Ca2PPt (Amm2) | MS-B86bl (remark: doubtful: it includes the strain energy of another functional's geometry) | formation energy: -0.92 eV per atom
lutetium orthophosphate (LuPO4) (I41/a), (001) face, 11.0 Å thick layer | r2SCAN+rVV10 | surface formation energy: 1.12 J/m²